1. K3AgAu2As2 (No. 12): r2SCAN bulk modulus B 26 GPa
2. Sc5Ru4In (No. 123): PBEsol bulk modulus B 123 GPa
3. Mg4Sc5Rh (No. 123): PET-OMAD-S (machine-learned potential) bulk modulus B 55 GPa
4. Sc4InGeC2 (P-6m2): MACE-MPA-0 (machine-learned potential) bulk modulus B 83 GPa
5. WCo8 (No. 139): MACE-MPA-0 (machine-learned potential) bulk modulus B 219 GPa
6. Hf8NbC6 (C2/m): PET-OMAD-S (machine-learned potential) bulk modulus B 170 GPa
7. Co4Sb4Te3S (No. 1): MACE-MPA-0 (machine-learned potential) bulk modulus B 103 GPa
8. Ru2Ni (No. 63): PET-OMat-S (machine-learned potential) bulk modulus B 267 GPa
9. HfS2 (C2/m): rVV10 bulk modulus B 39 GPa; vs experiment: HfS2 (P-3m1): bulk modulus 31.9 GPa
10. V2IrTe6 (No. 12): MACE-MPA-0 (machine-learned potential) bulk modulus B 58 GPa
11. MgCd3Sn2O8 (No. 6): PBEsol bulk modulus B 149 GPa
12. Sc2PdCuAl4 (No. 38): PBEsol bulk modulus B 109 GPa
13. Pd8Se7S (No. 1): PET-MAD-S 1.6 (machine-learned potential) bulk modulus B 107 GPa
14. La3Al3Ga (Imm2): PBEsol bulk modulus B 51 GPa
15. Mg6TiO8 (No. 225): MACE-MPA-0+D3(BJ) (machine-learned potential) bulk modulus B 151 GPa
16. V6Cr4MoIn (Immm): SevenNet-l3i5 (machine-learned potential) bulk modulus B 206 GPa